Formula; Space group; Theory; net spin moment [μB/atom]
Hf6CoAl2; P-62m, hexagonal; r2SCAN; 0.00